DFT results

compound; symmetry; case; functional; remark; result
rhombohedral In4NAs2Sb; R3m, no. 160; neutral In on the As site (site 1 of 2), 32-atom cell; r2SCAN+SOC; -; density of electronic states g(E) within roughly 0.4 eV on either side of the Fermi level 0.155 states/eV per atom
rhombohedral HfTi5AlC3; R3m, no. 160; Nb replacing Hf, 1 in 4; r²SCAN; -; density of electronic states g(E) within roughly 0.4 eV on either side of the Fermi level 0.476 states/eV per atom
tetragonal Mg4RhNi; I422, no. 97; neutral interstitial O atom, 24-atom cell; LDA; -; density of electronic states g(E) within roughly 0.4 eV on either side of the Fermi level 0.426 states/eV per atom
UPtAl; P-62m; neutral Pt vacancy (next to 6 Al and 3 U), 27-atom cell; PBEsol; -; "density of electronic states g(E) within roughly 0.4 eV on either side of the Fermi level 1.904 states/eV per atom; degree of spin polarisation around EF 58.83 %; cell spin magnetic moment 18.23 Bohr magnetons; highest spin magnetic moment among all atomic sites 1.861 Bohr magnetons"
monoclinic Co3NiSe8; C2/m, no. 12; -; r2SCAN+rVV10; -; density of electronic states g(E) within roughly 0.4 eV on either side of the Fermi level 0.514 states/eV per atom
La6IrCoPt2; R3; Ca substituting for La (site 2 of 2), 1 in 24; r²SCAN; -; density of electronic states g(E) within roughly 0.4 eV on either side of the Fermi level 0.739 states/eV per atom
orthorhombic Y3SnTe2; Immm, no. 71; -; HSEsol; -; density of electronic states g(E) within roughly 0.4 eV on either side of the Fermi level 0.274 states/eV per atom
trigonal Pd2InS3; P-3m1, no. 164; C replacing S, 1 in 18; r²SCAN; -; density of electronic states g(E) within roughly 0.4 eV on either side of the Fermi level 0.332 states/eV per atom
orthorhombic Re3MoO12; Pmmm, no. 47; Ta replacing Re (site 1 of 2), 1 in 6; PBEsol; -; density of electronic states g(E) within roughly 0.4 eV on either side of the Fermi level 0.168 states/eV per atom
L21 VNi2Al; -; -; GAM; -; density of electronic states g(E) within roughly 0.4 eV on either side of the Fermi level 1.152 states/eV per atom
hexagonal Ti2SiN; P6_3/mmc, no. 194; neutral N on the Si site, 32-atom cell; HISS; -; density of electronic states g(E) within roughly 0.4 eV on either side of the Fermi level 0.312 states/eV per atom
tetragonal Nb3Si2; P4/mbm, no. 127; Mn replacing Si, 1 in 12; r²SCAN; -; "density of electronic states g(E) within roughly 0.4 eV on either side of the Fermi level 0.519 states/eV per atom; degree of spin polarisation around EF -11.07 %; cell spin magnetic moment 2.479 Bohr magnetons; highest spin magnetic moment among all atomic sites 3.006 Bohr magnetons"
hexagonal Ta3AsP2; P-6m2, no. 187; -; revTPSS; -; density of electronic states g(E) within roughly 0.4 eV on either side of the Fermi level 0.189 states/eV per atom
Sc4Ga3Ge; Pmm2; neutral Sc vacancy (next to 5 Ga and 2 Ge), 32-atom cell; r2SCAN+rVV10; -; density of electronic states g(E) within roughly 0.4 eV on either side of the Fermi level 0.654 states/eV per atom
monoclinic Mn3TeO8; P2, no. 3; neutral missing O atom (site 1 of 4), 24-atom cell; HSE06; -; "density of electronic states g(E) within roughly 0.4 eV on either side of the Fermi level 0.072 states/eV per atom; degree of spin polarisation around EF 100 %; cell spin magnetic moment 24 Bohr magnetons; highest spin magnetic moment among all atomic sites 4.079 Bohr magnetons"
cubic Zr3Zn2O; P4_132, no. 213; -; LDA; -; density of electronic states g(E) within roughly 0.4 eV on either side of the Fermi level 0.751 states/eV per atom
hexagonal SrMgCu2; P6_3/mmc, no. 194; neutral interstitial Cu, 32-atom cell; HSE06; -; density of electronic states g(E) within roughly 0.4 eV on either side of the Fermi level 0.400 states/eV per atom
trigonal Zr3AlCN; P-3m1, no. 164; Hf replacing Zr (next to 3 C), 1 in 18; r²SCAN; -; density of electronic states g(E) within roughly 0.4 eV on either side of the Fermi level 0.361 states/eV per atom
CrPd3Au2; P2/m; -; HSE06; -; "density of electronic states g(E) within roughly 0.4 eV on either side of the Fermi level 0.296 states/eV per atom; highest spin magnetic moment among all atomic sites 3.648 Bohr magnetons"
cubic Co5Se8; F-43m, no. 216; -; PBEsol; -; "density of electronic states g(E) within roughly 0.4 eV on either side of the Fermi level 0.668 states/eV per atom; Voigt–Reuss–Hill shear modulus 33.37 GPa; Young's modulus (Voigt–Reuss–Hill average) 86.81 GPa; single-crystal elastic constant C11 109.7 GPa; single-crystal elastic constant C12 54.12 GPa; single-crystal elastic constant C44 37.69 GPa"
trigonal TiNb5Al2C4; P3m1, no. 156; Zr replacing Nb (site 2 of 5), 1 in 20; vdW-DF-cx; -; density of electronic states g(E) within roughly 0.4 eV on either side of the Fermi level 0.336 states/eV per atom
trigonal Fe2Ni7; P-31m, no. 162; neutral Ni on the Fe site, 27-atom cell; PBEsol; -; "density of electronic states g(E) within roughly 0.4 eV on either side of the Fermi level 1.136 states/eV per atom; degree of spin polarisation around EF -57.96 %; cell spin magnetic moment 27.48 Bohr magnetons; highest spin magnetic moment among all atomic sites 2.688 Bohr magnetons"
Li6FeCl8; Fm-3m; Br substituting for Cl (6-fold site), 6.25% Br; SCAN+rVV10; doubtful: the average over energy may be far from the value at the Fermi level itself, and can even change the other way; density of electronic states g(E) within roughly 0.4 eV on either side of the Fermi level 0.022 states/eV per atom
tetragonal PdNiGe; P4/nmm, no. 129; -; SCAN; -; density of electronic states g(E) within roughly 0.4 eV on either side of the Fermi level 0.210 states/eV per atom
triclinic TaNb4VC3; P1, no. 1; -; TM; -; density of electronic states g(E) within roughly 0.4 eV on either side of the Fermi level 0.457 states/eV per atom
hexagonal Ti10Ga3As3; P-62m, no. 189; Nb replacing Ti (next to 2 As, 3 Ga and 10 Ti), 1 in 20; PBEsol; -; density of electronic states g(E) within roughly 0.4 eV on either side of the Fermi level 0.781 states/eV per atom
tetragonal Hf3Ge2; P4/mbm, no. 127; -; MS2; -; density of electronic states g(E) within roughly 0.4 eV on either side of the Fermi level 0.664 states/eV per atom
hexagonal Y3InN2; P6_3/mmc, no. 194; -; r2SCAN+SOC; -; density of electronic states g(E) within roughly 0.4 eV on either side of the Fermi level 0.339 states/eV per atom
LaPdGe2; Cmcm; -; r2SCAN+SOC; -; density of electronic states g(E) within roughly 0.4 eV on either side of the Fermi level 0.393 states/eV per atom
tetragonal Ca2PdZn4Si3; P-4m2, no. 115; -; PBEsol; -; density of electronic states g(E) within roughly 0.4 eV on either side of the Fermi level 0.316 states/eV per atom
orthorhombic Ti5Al11; Pmm2, no. 25; -; rSCAN; -; density of electronic states g(E) within roughly 0.4 eV on either side of the Fermi level 0.630 states/eV per atom
tetragonal HfNbNi2Si4; P4mm, no. 99; -; HSE06; -; "density of electronic states g(E) within roughly 0.4 eV on either side of the Fermi level 0.231 states/eV per atom; degree of spin polarisation around EF 6.27 %"